Formula & Space group & System & Theory & Result \\
\hline
AlN (aluminum nitride) & - & 2D form & DFT-LDA & EA 2.1 eV \\
BiSb3Te6 & Pm & - & MACE-MPA-0+D3(BJ) (machine-learned potential) & lowest ω$_{opt}$(Γ) (< 0 if imaginary) 46.19 cm-1 \\